Simulation summary

Crystal; Case; Theory; Remark; Result
single layer of In2S3 adopting an α-In2Se3-type lattice; at +1% biaxial strain, uniform polarization reversal at fixed lattice, at the transition state; r²SCAN+rVV10; not checked against measurements; "d_min(In–S) for In with CN = 4 2.41 angstrom; maximum In-S distance for In with 4 neighbors 2.54 angstrom; d_min(In–S) for In with CN = 6 2.52 angstrom; maximum In-S distance for In with 6 neighbors 3.00 angstrom"
CuInP2S6-type monolayer CuInP2S6; at +2% biaxial strain, uniform polarization reversal at fixed lattice, at the transition state; r²SCAN+rVV10; not checked against measurements; "d_min(In–S) for In with CN = 6 2.59 angstrom; maximum In-S distance for In with 6 neighbors 2.84 angstrom; d_min(Cu–S) for Cu with CN = 6 2.31 angstrom; maximum Cu-S distance for Cu with 6 neighbors 3.36 angstrom"